First-principles data

MgZnPt6 [Fm-3m] | DFT (LDA) | bulk modulus 246 GPa
RbBaHgBi [F-43m] | DFT-PBEsol | bulk modulus 23 GPa
Pb2Sn2S3Se [R-3m] | SevenNet-0 (machine-learned potential) | bulk modulus 50 GPa
In2Ga2BAs5 [Cm, #8] | MACE-MPA-0 (machine-learned potential) | bulk modulus 62 GPa